DFT (r2SCAN) predicts that Nb6Co5Rh (No. 12) (remark: doubtful: the cell and its end members may not have kept one structure) has a mixing energy relative to NbRh and NbCo in the P2/m structure of 10.35 meV per atom.